Computed values

r2SCAN run on manganese ruthenium silicide Mn2RuSi (F-43m, cubic) finished: Mn root mean square displacement (1D RMSD) at 298 K = 0.070 Å, Ru root mean square displacement (1D RMSD) at 298 K = 0.072 Å, Si root mean square displacement (1D RMSD) at 298 K = 0.076 Å
r2SCAN+rVV10 run on SrTeS3 (Pna21, orthorhombic) finished: Sr root mean square displacement (1D RMSD) at 298 K = 0.141 Å, Te root mean square displacement (1D RMSD) at 298 K = 0.113 Å, S root mean square displacement (1D RMSD) at 298 K = 0.140 Å
r2SCAN run on BiMgIO6 (P312) finished: Bi root mean square displacement (1D RMSD) at 298 K = 0.078 Å, Mg root mean square displacement (1D RMSD) at 298 K = 0.077 Å, I root mean square displacement (1D RMSD) at 298 K = 0.059 Å, O root mean square displacement (1D RMSD) at 298 K = 0.087 Å
r2SCAN+U run on Mg2InWO6 (P1) finished: Mg root mean square displacement (1D RMSD) at 298 K = 0.073 Å, In root mean square displacement (1D RMSD) at 298 K = 0.063 Å, W root mean square displacement (1D RMSD) at 298 K = 0.054 Å, O root mean square displacement (1D RMSD) at 298 K = 0.074 Å
r2SCAN run on Sc2VO8As (I-4m2, tetragonal) finished: Sc root mean square displacement (1D RMSD) at 298 K = 0.070 Å, V root mean square displacement (1D RMSD) at 298 K = 0.060 Å, As root mean square displacement (1D RMSD) at 298 K = 0.062 Å, O root mean square displacement (1D RMSD) at 298 K = 0.090 Å
r2SCAN run on K-Ga compound KGa3 (I-4m2, tetragonal) finished: K root mean square displacement (1D RMSD) at 298 K = 0.159 Å, Ga root mean square displacement (1D RMSD) at 298 K = 0.110 Å
r2SCAN run on Ca2ScAlS5 (Cmc21) finished: Ca root mean square displacement (1D RMSD) at 298 K = 0.115 Å, Sc root mean square displacement (1D RMSD) at 298 K = 0.089 Å, Al root mean square displacement (1D RMSD) at 298 K = 0.091 Å, S root mean square displacement (1D RMSD) at 298 K = 0.094 Å
r2SCAN run on Pd3Se2 (R32) finished: Pd root mean square displacement (1D RMSD) at 298 K = 0.088 Å, Se root mean square displacement (1D RMSD) at 298 K = 0.083 Å
r2SCAN+U run on GdV(PO4)2 (C2) finished: Gd root mean square displacement (1D RMSD) at 298 K = 0.078 Å, V root mean square displacement (1D RMSD) at 298 K = 0.066 Å, P root mean square displacement (1D RMSD) at 298 K = 0.066 Å, O root mean square displacement (1D RMSD) at 298 K = 0.086 Å
r2SCAN+rVV10 run on HgCuAgGeSe4 (I-4, tetragonal) finished: Ag root mean square displacement (1D RMSD) at 298 K = 0.192 Å, Cu root mean square displacement (1D RMSD) at 298 K = 0.155 Å, Hg root mean square displacement (1D RMSD) at 298 K = 0.179 Å, Ge root mean square displacement (1D RMSD) at 298 K = 0.106 Å, Se root mean square displacement (1D RMSD) at 298 K = 0.129 Å
r2SCAN run on BaZnB2O5 (C2) finished: Ba root mean square displacement (1D RMSD) at 298 K = 0.100 Å, Zn root mean square displacement (1D RMSD) at 298 K = 0.111 Å, B root mean square displacement (1D RMSD) at 298 K = 0.096 Å, O root mean square displacement (1D RMSD) at 298 K = 0.114 Å
r2SCAN run on BaRuOF4 (Pbcm) finished: Ba root mean square displacement (1D RMSD) at 298 K = 0.099 Å, Ru root mean square displacement (1D RMSD) at 298 K = 0.077 Å, O root mean square displacement (1D RMSD) at 298 K = 0.098 Å, F root mean square displacement (1D RMSD) at 298 K = 0.120 Å
r2SCAN+rVV10 run on Cd2HgTe2Se (Cmc21, orthorhombic) finished: Hg root mean square displacement (1D RMSD) at 298 K = 0.196 Å, Cd root mean square displacement (1D RMSD) at 298 K = 0.163 Å, Te root mean square displacement (1D RMSD) at 298 K = 0.142 Å, Se root mean square displacement (1D RMSD) at 298 K = 0.143 Å
r2SCAN run on CsReF6 (R-3) finished: Cs root mean square displacement (1D RMSD) at 298 K = 0.178 Å, Re root mean square displacement (1D RMSD) at 298 K = 0.155 Å, F root mean square displacement (1D RMSD) at 298 K = 0.214 Å
r2SCAN run on lanthanum cobalt nitride LaCoN3 (P-1, triclinic) finished: La root mean square displacement (1D RMSD) at 298 K = 0.092 Å, Co root mean square displacement (1D RMSD) at 298 K = 0.097 Å, N root mean square displacement (1D RMSD) at 298 K = 0.113 Å
r2SCAN+rVV10 run on Ag2BaGeSe4 (I222, orthorhombic) finished: Ag root mean square displacement (1D RMSD) at 298 K = 0.177 Å, Ba root mean square displacement (1D RMSD) at 298 K = 0.120 Å, Ge root mean square displacement (1D RMSD) at 298 K = 0.105 Å, Se root mean square displacement (1D RMSD) at 298 K = 0.118 Å
r2SCAN run on 4H-zinc(II) selenide finished: Zn root mean square displacement (1D RMSD) at 298 K = 0.113 Å, Se root mean square displacement (1D RMSD) at 298 K = 0.098 Å
r2SCAN run on lithium hexatitanate (C2/m, monoclinic) finished: Li root mean square displacement (1D RMSD) at 298 K = 0.150 Å, Ti root mean square displacement (1D RMSD) at 298 K = 0.067 Å, O root mean square displacement (1D RMSD) at 298 K = 0.085 Å
r2SCAN run on HgAg2GeSeS3 (Cm, monoclinic) finished: Ag root mean square displacement (1D RMSD) at 298 K = 0.224 Å, Hg root mean square displacement (1D RMSD) at 298 K = 0.186 Å, Ge root mean square displacement (1D RMSD) at 298 K = 0.108 Å, Se root mean square displacement (1D RMSD) at 298 K = 0.155 Å, S root mean square displacement (1D RMSD) at 298 K = 0.139 Å
r2SCAN run on Ba2As6O11 (P1, triclinic) finished: Ba root mean square displacement (1D RMSD) at 298 K = 0.114 Å, As root mean square displacement (1D RMSD) at 298 K = 0.111 Å, O root mean square displacement (1D RMSD) at 298 K = 0.146 Å
r2SCAN run on CoZr2S4 (Cm) finished: Co root mean square displacement (1D RMSD) at 298 K = 0.088 Å, Zr root mean square displacement (1D RMSD) at 298 K = 0.079 Å, S root mean square displacement (1D RMSD) at 298 K = 0.081 Å
r2SCAN run on KSn(SO4)F (P-1) finished: K root mean square displacement (1D RMSD) at 298 K = 0.147 Å, Sn root mean square displacement (1D RMSD) at 298 K = 0.128 Å, S root mean square displacement (1D RMSD) at 298 K = 0.122 Å, O root mean square displacement (1D RMSD) at 298 K = 0.161 Å, F root mean square displacement (1D RMSD) at 298 K = 0.143 Å
r2SCAN+rVV10 run on YAsS3 (Ama2, orthorhombic) finished: Y root mean square displacement (1D RMSD) at 298 K = 0.107 Å, As root mean square displacement (1D RMSD) at 298 K = 0.125 Å, S root mean square displacement (1D RMSD) at 298 K = 0.141 Å
r2SCAN+rVV10 run on AlBa2SbSe5 (Cmc21, orthorhombic) finished: Ba root mean square displacement (1D RMSD) at 298 K = 0.113 Å, Al root mean square displacement (1D RMSD) at 298 K = 0.105 Å, Sb root mean square displacement (1D RMSD) at 298 K = 0.130 Å, Se root mean square displacement (1D RMSD) at 298 K = 0.114 Å
r2SCAN run on Ti3GeO8 (C222, orthorhombic) finished: Ti root mean square displacement (1D RMSD) at 298 K = 0.063 Å, Ge root mean square displacement (1D RMSD) at 298 K = 0.059 Å, O root mean square displacement (1D RMSD) at 298 K = 0.077 Å
r2SCAN+rVV10 run on Cu2Ga2Te3S (C2) finished: Cu root mean square displacement (1D RMSD) at 298 K = 0.122 Å, Ga root mean square displacement (1D RMSD) at 298 K = 0.103 Å, Te root mean square displacement (1D RMSD) at 298 K = 0.096 Å, S root mean square displacement (1D RMSD) at 298 K = 0.097 Å
r2SCAN run on mercury cadmium oxide HgCd5O6 (C2/m, monoclinic) finished: Hg root mean square displacement (1D RMSD) at 298 K = 0.084 Å, Cd root mean square displacement (1D RMSD) at 298 K = 0.081 Å, O root mean square displacement (1D RMSD) at 298 K = 0.097 Å
r2SCAN run on BaAu2GeS4 (C2221) finished: Ba root mean square displacement (1D RMSD) at 298 K = 0.144 Å, Au root mean square displacement (1D RMSD) at 298 K = 0.129 Å, Ge root mean square displacement (1D RMSD) at 298 K = 0.114 Å, S root mean square displacement (1D RMSD) at 298 K = 0.128 Å
r2SCAN run on HgLiPS4 (I-4, tetragonal) finished: Li root mean square displacement (1D RMSD) at 298 K = 0.166 Å, Hg root mean square displacement (1D RMSD) at 298 K = 0.173 Å, P root mean square displacement (1D RMSD) at 298 K = 0.113 Å, S root mean square displacement (1D RMSD) at 298 K = 0.144 Å
r2SCAN+rVV10 run on MgCd4S5 (I-4) finished: Mg root mean square displacement (1D RMSD) at 298 K = 0.120 Å, Cd root mean square displacement (1D RMSD) at 298 K = 0.133 Å, S root mean square displacement (1D RMSD) at 298 K = 0.118 Å
r2SCAN run on strontium tungsten nitride SrWN3 (P1, triclinic) finished: Sr root mean square displacement (1D RMSD) at 298 K = 0.083 Å, W root mean square displacement (1D RMSD) at 298 K = 0.058 Å, N root mean square displacement (1D RMSD) at 298 K = 0.083 Å
r2SCAN run on NaGeTaO5 (C2/c, monoclinic) finished: Na root mean square displacement (1D RMSD) at 298 K = 0.158 Å, Ge root mean square displacement (1D RMSD) at 298 K = 0.068 Å, Ta root mean square displacement (1D RMSD) at 298 K = 0.069 Å, O root mean square displacement (1D RMSD) at 298 K = 0.094 Å